{"compound": "a-InGaZnO₄ model prepared by cooling at 3 K/ps", "system": "O atom (bonded to 1 In and 2 Ga; 3.00 Å from the defect) at an O vacancy holding one H (charge +1; as H on metal; the missing O was bonded to 2 In, 1 Ga and 1 Zn; nearest metals Ga at 1.6 Å, Zn at 2.0 Å, In at 2.2 Å, In at 2.6 Å and Zn at 3.3 Å)", "method": "DFT (r2SCAN)", "remark": "not checked against measurements; a learned potential made the glass; without the cell's charged background, about 0.2 eV higher per unit of positive charge; with the core hole its sign may differ", "initial-state O 1s core-level binding energy shift relative to the O average in the defect-free film [eV]": 0.06, "O 1s binding energy shift without final-state effects, relative to the same atom in the absence of the defect [eV]": 0.22}
{"compound": "amorphous In-Zn oxide (In:Zn = 1:1)", "system": "O atom (bonded to 2 In and 2 Zn; 3.21 Å from the defect) at interstitial H (charge -1; as a hydroxyl; nearest metals Zn at 2.5 Å, Zn at 2.6 Å, Zn at 2.7 Å, In at 2.8 Å and Zn at 3.0 Å)", "method": "LAK on r2SCAN geometries", "remark": "such values missed their lab check; a learned potential made the glass; it may ionize in a larger cell; metals trap two of the electrons, and in HSE06 such forms are almost never as stable as charge +1; includes a lasting rearrangement of the glass", "¹⁷O NMR quadrupolar coupling parameter C_Q [MHz]": 3.51}
{"compound": "hydroxylated monoclinic ZrO2(-111), with 4.5 bridging OH per nm², carrying the product of O-H* + Ru(EtCp)2 → O-Ru(EtCp)* + EtCpH", "system": "reaction Ru(EtCp)* + H2 → RuH* + EtCpH, 1.33 nm² cell, gas at 10 Pa", "method": "transition-state theory on ωB97M-V//r2SCAN+rVV10", "remark": "not checked against measurements; the precursor's own reaction is doubtful", "Arrhenius desorption energy E_des of the gaseous product, T = 250 °C [eV]": 2.61, "log10 of the first-order rate constant for desorption of the gaseous product in s⁻¹ at 250 °C": -6.0}
{"compound": "PH3 adsorbed on GaN(0001), with NH2 on three in four of the top Ga atoms and NH3 on the rest", "system": "coverage 0.95 per nm², intact", "method": "HSE06-D3//r2SCAN+rVV10", "remark": "not checked against measurements; the slab has an unscreened polarization field", "adsorption energy E_ads (negative = exothermic) [eV]": -0.26}
{"compound": "the reaction CH2C(O)CHC(CH2)O* → CH2C(O)CHC(CH)O* + H* on Ru(0001) precovered with 3.9 CO per nm²", "system": "1.02 nm² cell", "method": "harmonic transition-state theory on r2SCAN+rVV10//rev-vdW-DF2", "remark": "the same calculation in rev-vdW-DF2 missed its lab check on clean surfaces' barriers", "log10(k_f/s⁻¹) at 200 °C": 4.0, "log10(k_f/s⁻¹) at 300 °C": 5.7, "log10(k_f/s⁻¹) at 400 °C": 6.9, "base-10 logarithm of the per-site reverse rate constant in s⁻¹ at 300 °C and unit coverages": 7.2}
{"compound": "antipolar orthorhombic (Pbca) Hf0.5Zr0.5O2 with Si on 6.25% of the cation sites", "system": "stress-free, one quasi-random Hf15Zr15Si2O64 cell", "method": "r2SCAN+rVV10", "remark": "not checked against measurements", "energy referenced to the polar Pca21 structure [meV per formula unit]": 15.0}
{"compound": "the reaction SiH3CH3* → CH3* + SiH3* on Si-terminated TiSi(210) (axes b < c < a)", "method": "rev-vdW-DF2", "remark": "not checked against measurements", "reaction energy for separately adsorbed reactants and products [eV]": 0.37}
{"compound": "free pair of neutral germanium and iridium atoms", "system": "lowest-energy state found, separate α and β spatial orbitals", "method": "scalar-relativistic r2SCAN", "S² expectation value at an internuclear distance of 0.8 Å": 0.76, "S² expectation value at an internuclear distance of 0.9 Å": 0.76, "S² expectation value at an internuclear distance of 1 Å": 0.75, "S² expectation value at an internuclear distance of 1.1 Å": 0.75, "S² expectation value at an internuclear distance of 1.2 Å": 0.75, "S² expectation value at an internuclear distance of 1.3 Å": 0.76}
{"compound": "TiF4 adsorbed on bare W(110)", "system": "coverage 0.88 per nm², intact", "method": "r2SCAN+rVV10", "adsorbate net charge from Bader analysis [e]": -0.91, "adsorption-induced work function change [eV]": 0.27}
{"compound": "stack of hcp ruthenium (0001) topped by bcc molybdenum (110)", "system": "3 small configurations sampled and the lowest in energy kept, lower crystal first, 2D unit cells matched 15:14, largest strain 1.4%, 11° between the crystals' close-packed rows, about 25% of each interface plane's atoms randomly swapped with the other's", "method": "PBEsol + Landauer transport", "remark": "the same calculation in r2SCAN missed its lab check on sharp joins of pure metals; the mixing is imposed, and needn't be stable", "RA product [fΩ m²]": 0.766, "1 − T̄ for electrons incident from the lower Ru (T̄ = mean transmission probability) [%]": 59.1, "mean probability of electron backscattering into the upper Mo for incidence from that side [%]": 44.6, "Landauer–Büttiker conductance per unit area [×10¹⁵ S/m²]": 0.6768}
{"compound": "hydroxylated α-Al₂O₃(0001) slab bearing 15.3 bridging OH per square nanometer of surface", "system": "loss peak (mostly the O-H stretch of OH bonded to two Al) in the infrared difference spectrum (after less before, reacting groups only, field normal to the surface, 20 cm-1 line width) of the step O-H* + Hf(MeCp)2Me(OMe) → O-Hf(MeCp)2(OMe)* + CH4, simulation cell of 1.4 nm²", "method": "r2SCAN+rVV10", "remark": "not checked against measurements; the product may have lower forms", "decrease in IR intensity per cell (single-line equivalent, matched by peak height) [km/mol]": 25}
{"compound": "(101) surface of α-cristobalite SiO₂ with a single-silanol density of 4.9 nm⁻²", "system": "surface O atom (bonded to H and Si, and to Hf of the adsorbate; level with the adsorbate-free surface's top heavy atom) beside the adsorbed product of the step O-HfCl3* + N2H4 → O-HfCl2(NHNH2)* + HCl (earlier: HfCl4 binds at O-H and loses Cl as HCl), coverage 0.61 × 10¹⁴ cm⁻²", "method": "r2SCAN ΔSCF on r2SCAN+rVV10 geometries", "remark": "its lab check passed, but had no case like this; the product may have lower forms", "O 1s BE (vs. E_vac of the adsorbate-free surface, one-point calibration to experiment) [eV]": 539.38, "ΔBE(O 1s) vs. the substrate peak [eV]": 1.41, "initial-state component of the O 1s binding energy shift with respect to the substrate line [eV]": 1.27, "O 1s final-state shift vs. the substrate line [eV]": 0.14}
{"compound": "reaction Ta(Cp)* → Ta(cyclo[CCHCHCHCH])* + H* on Si-terminated TaSi2(10-12)", "method": "optB88-vdW//rev-vdW-DF2", "remark": "this method puts whole depositions too far uphill", "reaction energy for separately adsorbed reactants and products [eV]": 0.26}
{"compound": "p(2×1)-O/Mo(110) (0.5 ML, threefold hollow)", "system": "surface Mo atom (bonded to 2 O and 10 Mo, and to O and C of the adsorbate; 1.1 Å below the adsorbate-free surface's top heavy atom) beside reacted tricarbonyl(2,3-dimethylbutadiene)ruthenium (split into C8H10O2Ru (on Mo and O) and CO (on Mo)), coverage 0.89 × 10¹⁴ cm⁻²", "method": "r2SCAN on r2SCAN+rVV10 geometries", "remark": "other products may be lower", "ground-state QTAIM charge of Mo [e]": 0.81, "q_Bader(Mo) with the core hole (hole charge included) [e]": 0.35}
{"compound": "clean AlN(0001)-2×2 with Al adatoms", "system": "reaction SiH4(g) → SiH3* + H* (dissociative adsorption; SiH3 goes to the Al adatom and H to the Al rest atom) at an adatom and the nearest rest atom (bare Al and bare Al), 1.00 nm² cell", "method": "RPBE//r2SCAN+rVV10", "remark": "r2SCAN+rVV10 missed its lab check on barriers; other bonds change too; the product isn't quite the equation's", "reverse barrier (from an intermediate) [eV]": 1.15}
{"compound": "hydroxylated monoclinic HfO2(-111), with 2.3 terminal OH and 2.3 bridging OH per nm²", "system": "surface O atom (bonded to Hf, and to Hf of the adsorbate; accepting an H bond from O; level with the adsorbate-free surface's top heavy atom) beside the adsorbed product of the step O-H* + HfCp2Me2 → O-Hf(C5H5)2Me* + CH4, coverage 0.76 per nm²", "method": "PBEsol ΔSCF on r2SCAN+rVV10 geometries", "remark": "its lab check passed, but had no case like this; the product may have lower forms", "O 1s BE (vs. E_vac of the adsorbate-free surface, one-point calibration to experiment) [eV]": 534.78, "ΔBE(O 1s) vs. the substrate peak [eV]": -0.57}
{"compound": "single interstitial Ti atom in a-Cu₅₀Ta₅₀", "system": "initially placed in the largest voids and relaxed, averaged over sites", "method": "DFT (r2SCAN)", "remark": "a learned potential made the glass", "Bader charge of Ti at its equilibrium site [e]": 1.13, "V_B(Ti), relaxed site [Å3]": 10.8, "magnetic moment of Ti at rest [μB]": 0.1, "first-neighbour distance of the Ti atom at its local energy minimum [angstrom]": 2.52}
{"compound": "diamond cubic silicon", "space_group": "Fd3̄m, #227", "system": "substitutional Y atom, off-centre Y configuration, q = -1, n_def = 1 × 10^20 cm^-3, phonon–electron scattering omitted", "method": "HSE06 (partly with r2SCAN force constants) + T-matrix and Boltzmann transport", "remark": "the same calculation in r2SCAN missed its lab check on dopants that give free carriers; from a small supercell, whose images affect the defect strongly; rough, as an atom is too loosely held to be harmonic", "avg. phonon-defect relaxation rate 1/τ_def (f = 1 THz) [ns⁻¹]": 57, "avg. phonon-defect relaxation rate 1/τ_def (f = 1.5 THz) [ns⁻¹]": 9.8, "avg. phonon-defect relaxation rate 1/τ_def (f = 2 THz) [ns⁻¹]": 16, "avg. phonon-defect relaxation rate 1/τ_def (f = 3 THz) [ns⁻¹]": 190, "avg. phonon-defect relaxation rate 1/τ_def (f = 4 THz) [ns⁻¹]": 230, "avg. phonon-defect relaxation rate 1/τ_def (f = 6 THz) [ns⁻¹]": 180}
{"compound": "amorphous mixed oxide of indium, gallium and zinc in the atomic proportions 1:4:1", "system": "O atom (of a hydroxyl; neighbours Ga at 1.86 Å (which has 4 O), Ga at 1.96 Å (5 O); H at 0.989 Å; 0.99 Å from the defect) at interstitial H (charge -1; as a hydroxyl; nearest metals Ga at 2.4 Å, Ga at 2.4 Å, Ga at 2.4 Å, Ga at 2.5 Å and Ga at 2.8 Å)", "method": "LAK on r2SCAN geometries", "remark": "such values missed their lab check; a learned potential made the glass; it may ionize in a larger cell; metals trap two of the electrons, and in HSE06 such forms are almost never as stable as charge +1", "¹⁷O NMR quadrupolar coupling parameter C_Q [MHz]": 5.37, "electric-field-gradient (EFG) asymmetry η": 0.85}
{"compound": "(Al, Ta) co-doped rutile TiO₂ with 1 Al and 1 Ta on Ti sites in 8 formula units", "system": "(110) film commensurately strained to a SnO₂ substrate, minimum-energy configuration among those examined, P1, ideal rutile axes ordered a ≤ b, single domain, 0 K, all strains held constant", "method": "DFT (PBEsol)", "remark": "the same calculation in r2SCAN+rVV10 missed its lab check; a very soft mode makes the permittivity uncertain normal to the film; functionals give different space groups; for one orientation of the dopants; the cell is polar, so this may be a frozen ferroelectric's response; undoped rutile TiO2 comes out much too soft", "average static dielectric constant": 81.0, "static dielectric constant ε_s normal to the film plane": 78.4, "a-axis static dielectric constant": 78.2, "static relative permittivity along the b axis": 85.0, "zero-frequency relative permittivity for E ∥ c": 79.9}
{"compound": "antipolar o-ZrO₂ (Pbca) containing 6.25% Y and 6.25% Gd on a cation basis plus compensating V_O on 3.12% of the O sublattice", "system": "zero external stress, random alloy modelled by one Zr₂₈Y₂Gd₂O₆₂ SQS", "method": "DFT-LDA", "remark": "not checked against measurements; 4f levels left out", "computed band gap E_g (counting any defect levels) [eV]": 3.67}
{"compound": "Ta", "space_group": "Im-3m", "system": "Mo on Ta's site", "method": "RPBE", "remark": "the same calculation in PBEsol missed its lab check", "diagonal component of the isotropic elastic dipole tensor, P_11 = P_22 = P_33 (positive for lattice expansion) [eV]": -3.4}
{"compound": "reaction TiCp2* → Ti(Cp)* + (Cp)* on Si-terminated C54-TiSi2(111)", "method": "optB88-vdW//rev-vdW-DF2", "remark": "this method puts whole depositions too far uphill; the surface itself rearranges", "reaction energy for separately adsorbed reactants and products [eV]": -0.81}
{"compound": "a bilayer of WSSe (S-W-Se from the bottom) in AbA CaC stacking", "system": "sites lettered from the bottom, anions in capitals", "method": "rev-vdW-DF2 with spin-orbit coupling", "remark": "not checked against measurements", "VB edge position at K relative to E_vac on the upper side [eV]": -4.369, "layer 1 character of the valence-band maximum (bottom layer = 1) [%]": 99, "layer 2 character of the valence-band maximum (bottom layer = 1) [%]": 1, "CB edge position (0.55 of the way from the zone centre to K) vs. top vacuum level [eV]": -3.662, "contribution of layer 1 from the bottom to the conduction band minimum [%]": 7, "contribution of layer 2 from the bottom to the conduction band minimum [%]": 93}
{"compound": "one Ti atom on free-standing monolayer 1H-WSe2 with a vacancy of one W and all its six Se neighbours", "system": "at the transition state for passing through", "method": "r2SCAN+rVV10", "atom–sheet distance, measured from the sheet's mid-plane [angstrom]": 0.15, "Bader charge of Ti [e]": 1.24, "Hirshfeld spin moment of Ti [μB]": 0.96, "total spin magnetic moment [μB]": 2, "minimum Ti–W distance [angstrom]": 2.99, "sheet distortion energy (E_dist) [eV]": 1.01}
{"compound": "Si₃N₄-covered Si(001)", "system": "mean line of the regular N atoms inside the amorphous Si3N4 in a stack", "method": "HSE06 ΔSCF", "remark": "one small model of the interface", "N 1s peak position in binding energy (zero at the Si VBM, one-point experimental calibration) [eV]": 397.28}
{"compound": "amorphous In-Ga-Zn oxide (In:Ga:Zn = 2:1:2)", "system": "O atom (neighbours Ga at 1.84 Å (which has 3 O), In at 2.17 Å (6 O), Zn at 2.19 Å (5 O), In at 2.34 Å (6 O); 3.02 Å from the defect) at an O vacancy (charge +1; the missing O was bonded to 2 Ga and 1 Zn; nearest metals Ga at 1.7 Å, Zn at 2.0 Å, Ga at 2.3 Å, Zn at 3.0 Å and In at 3.1 Å)", "method": "DFT (r2SCAN)", "remark": "not checked against measurements; a learned potential made the glass; it may ionize in a larger cell; this form is never the stable one in HSE06", "one-third of the trace of the ¹⁷O hyperfine tensor [MHz]": -50.7, "¹⁷O hyperfine tensor eigenvalue closest to zero [MHz]": -40.1, "principal value of A(¹⁷O) with the second-largest magnitude [MHz]": -40.2, "largest-magnitude principal component of the oxygen-17 hyperfine interaction [MHz]": -71.9}
{"compound": "free pair of neutral carbon and barium atoms", "system": "vs. E_cm, classical scattering on the repulsive part of V(r), lowest state found", "method": "scalar-relativistic Hartree-Fock", "remark": "not checked against measurements", "σ_m at 100 eV [Å²]": 3.10, "σ_m at 300 eV [Å²]": 1.76, "σ_m at 1000 eV [Å²]": 0.816, "σ_m at 3000 eV [Å²]": 0.354}
{"compound": "gas-phase reaction Mg(OtBu)2 + NH3 → Mg(NH2)(OtBu) + tBuOH", "method": "r2SCAN-D4//PBE0-D3(BJ)", "remark": "not checked against measurements; the saddle lies below the separated products; the reactants first form a complex; the barrier from the reactants' complex may be much higher", "apparent enthalpy barrier of the single step at 298 K, relative to infinitely separated reactants [kJ mol⁻¹]": -47.4}
{"compound": "gas-phase reaction SbH2(OMe) → SbH2 + OMe", "method": "a collision-limit estimate on PBE0-D3(BJ)", "remark": "not checked against measurements", "upper-bound log10 k(p→∞) at 200 °C, with k in s⁻¹": -9.6, "upper-bound log10 k(p→∞) at 300 °C, with k in s⁻¹": -4.8, "upper-bound log10 k(p→∞) at 400 °C, with k in s⁻¹": -1.4}
{"compound": "gaseous BiH⁻", "system": "doublet, anion of: bismuth monohydride", "method": "ωB97X-D3(BJ)", "Hirshfeld atomic charge of Bi [e]": -0.84, "Hirshfeld atomic charge of H [e]": -0.16, "spin population (Hirshfeld) of the bismuth atom": 0.98, "spin population (Hirshfeld) of the hydrogen atom": 0.02}
{"compound": "β-silicon nitride", "space_group": "P6₃/m, #176", "system": "P-vacancy pair (P_Si–V_N), lowest-energy configuration for each charge state", "method": "hybrid DFT (HSE06)", "remark": "the supercell may bias an open shell's anisotropy; not checked against measurements", "lowest eigenvalue of the elastic dipole tensor in charge state -3, with the Fermi level at the VBM (positive for lattice expansion) [eV]": 5.6, "elastic dipole P_mid (intermediate eigenvalue, positive for outward expansion of the crystal), charge -3, E_F = VBM [eV]": 11.5, "highest elastic dipole principal value for the defect with charge -3, Fermi level at the top of the valence band (expansion positive) [eV]": 27.0}